| crystal | system | method | remark | result |
|---|---|---|---|---|
| thermal ALD of ZrAl3 on Al-terminated D023-ZrAl3(110) from ZrCl4, then Al(CH3)2Cl, then H2 | doses: 10 Pa for 2 s then 100 Pa for 10 s then 100 Pa for 10 s, with 5 s purges | a mean-field microkinetic model on r²SCAN+rVV10//rev-vdW-DF2 (worse than guessing on published processes) | this model missed its lab check; saturation is unsure, as dense layers rebuild the surface; no growth of ZrAl3, with solid C favoured; that may be false, as this functional puts deposition too far uphill | net Al GPC at 200 °C 0.00 atoms/nm²; net Zr GPC at 200 °C 0.00 atoms/nm² |
| three-step thermal ALD of Ni2Al3 with Ni(CO)4, AlI3 and H2 pulses, in that order, on Al-terminated Ni2Al3(10-11) | doses: 10 Pa for 2 s then 100 Pa for 10 s then 100 Pa for 10 s, with 5 s purges | a mean-field microkinetic model on optB88-vdW//rev-vdW-DF2 (worse than guessing on published processes) | this model missed its lab check; growth from the precursor alone may be false; the model has no sink for the precursor's carbon, so any that stays limits growth; unlimited, CVD-like growth from an endless supply of gas, off the film's composition, with solid C favoured | net Al GPC at 100 °C 0.00 atoms/nm²; net Ni GPC at 100 °C 21 atoms/nm² |
| Ni(iPr-amd)2/purge/Al(CH3)3/purge thermal ALD process for NiAl on NiAl(100) (Al termination) | doses: 10 Pa for 2 s then 100 Pa for 10 s, with 5 s purges, iPr-amd: N,N'-diisopropylacetamidinate | a mean-field microkinetic model on RPBE//rev-vdW-DF2 (worse than guessing on published processes) | this model missed its lab check; the model has no sink for the precursor's carbon, so any that stays limits growth; no growth of NiAl, with solid C favoured; that may be false, as this functional puts deposition too far uphill; the co-reactant alone keeps depositing its own metal | net Al GPC at 300 °C 0.32 atoms/nm²; net Ni GPC at 300 °C 0.00 atoms/nm² |
| thermal ALD of RuAl on Al/Ru-terminated RuAl(110) using RuCl4 and then Al(CH3)3 | doses: 10 Pa for 2 s then 100 Pa for 10 s, with 5 s purges | a mean-field microkinetic model on optB88-vdW//rev-vdW-DF2 (worse than guessing on published processes) | this model missed its lab check; growth from the precursor alone may be false; saturation is unsure, as dense layers rebuild the surface; no growth of RuAl, with solid C favoured; that may be false, as this functional puts deposition too far uphill | net Al GPC at 300 °C 0.0060 atoms/nm²; net Ru GPC at 300 °C 0.00 atoms/nm²; net Al GPC at 400 °C 0.00 atoms/nm²; net Ru GPC at 400 °C 0.00 atoms/nm² |
| thermal ALD of CuAl on Al/Cu-terminated η2-CuAl(001) (axes b < c < a) from [CuI]3, then Al(CH3)3, then H2 | doses: 10 Pa for 2 s then 100 Pa for 10 s then 100 Pa for 10 s, with 5 s purges | a mean-field microkinetic model on RPBE//rev-vdW-DF2 (worse than guessing on published processes) | this model missed its lab check; growth may be false or begin too cold, as the functionals may put it too far downhill; growth from the precursor alone may be false; saturation is unsure, as dense layers rebuild the surface; self-limited growth, off the film's composition | net Al GPC at 100 °C 0.00 atoms/nm²; net Cu GPC at 100 °C 1.5 atoms/nm²; net Al GPC at 200 °C 0.018 atoms/nm²; net Cu GPC at 200 °C 4.1 atoms/nm² |
| thermal ALD of CuAl2 on Al-terminated θ-CuAl2(001) from Cu(hfac)(vtms), then AlH3(N(CH3)3) | doses: 10 Pa for 2 s then 100 Pa for 10 s, with 5 s purges, hfac: hexafluoroacetylacetonate, vtms: vinyltrimethylsilane, SiC5H12 | a mean-field microkinetic model on optB88-vdW//rev-vdW-DF2 (worse than guessing on published processes) | this model missed its lab check; the model has no sink for the precursor's carbon, so any that stays limits growth; some by-products' volatility is assumed; saturation is unsure, as dense layers rebuild the surface; the cycles deposit an excess of the co-reactant's metal, with solid Al2O3 favoured; the co-reactant alone keeps depositing its own metal; not yet steady | net Al GPC at 100 °C 680 atoms/nm²; net Cu GPC at 100 °C 0.052 atoms/nm²; net Al GPC at 400 °C 5.2e+06 atoms/nm²; net Cu GPC at 400 °C 0.0064 atoms/nm² |